First-principles data

| compound | case | method | remark | F 1s core-level binding energy shift ΔEB referenced to F in the 1.71 Å F–Cl bond of the free ClF3 molecule [eV] |
|---|---|---|---|---|
| bare, unpassivated (-111) surface of the monoclinic polymorph of HfO2 | F atom (bonded to Cl, and to Hf of the surface; F-Cl 1.93 Å, F-surface Hf 2.20 Å) of intact adsorbed ClF3, coverage 0.76 × 10¹⁴ cm⁻² | PBEsol ΔSCF on r2SCAN+rVV10 geometries | not checked against measurements; at best metastable, as a reacted form is lower; less sure, as electrons probably drifted into a level that the hole pulls down | -2.45 |